{"compound": "Cu2NiO3", "space_group": "C2/m", "method": "r2SCAN", "net spin moment [μB per atom]": 0.00}
{"compound": "Cu2AlBS4", "space_group": "I-4, #82", "method": "r2SCAN", "net spin moment [μB per atom]": 0.00}
{"compound": "YBe2F7", "space_group": "Imma", "method": "PBE", "net spin moment [μB per atom]": 0.00}
{"compound": "CsPb", "space_group": "Pm-3m", "method": "PBE", "net spin moment [μB per atom]": 0.00}
{"compound": "LaFeTeO6", "space_group": "P-31c, #163", "method": "r²SCAN+U", "net spin moment [μB per atom]": 0.00}
{"compound": "CoSiF8", "space_group": "P-43m, #215", "method": "r²SCAN+U", "remark": "the magnetic order is undecided", "net spin moment [μB per atom]": 0.50}
{"compound": "La2O2Se", "space_group": "Amm2, #38", "method": "PBE", "net spin moment [μB per atom]": 0.00}
{"compound": "Ca2RuO4", "space_group": "Cmce, #64", "method": "r2SCAN", "remark": "the magnetic order is undecided", "net spin moment [μB per atom]": 0.29}
{"compound": "LiB3O5", "space_group": "Pna2_1, #33", "method": "r2SCAN", "net spin moment [μB per atom]": 0.00}
{"compound": "CaCoRh2B2", "space_group": "Cmmm, #65", "method": "r2SCAN", "net spin moment [μB per atom]": 0.00}
{"compound": "RbMoBr4", "space_group": "P4/mmm", "method": "r²SCAN+U+rVV10", "net spin moment [μB per atom]": 0.00}
{"compound": "Ti3Nb2WAl2", "space_group": "R3m", "method": "r2SCAN", "net spin moment [μB per atom]": 0.00}
{"compound": "Cs2GeF6", "space_group": "Fm-3m", "method": "PBE", "net spin moment [μB per atom]": 0.00}
{"compound": "CsMgAs", "space_group": "P4/nmm, #129", "method": "PBE", "net spin moment [μB per atom]": 0.00}
{"compound": "FeF5", "space_group": "I4/m", "method": "r²SCAN+U", "net spin moment [μB per atom]": 0.61}
{"compound": "orthorhombic CaVO3", "method": "r²SCAN+U+rVV10", "net spin moment [μB per atom]": 0.00}